- Ga<sub>2</sub>Ti<sub>4</sub>N<sub>3</sub>(0001) surface (No. 166): DFT-r2SCAN vacuum work function 4.2 eV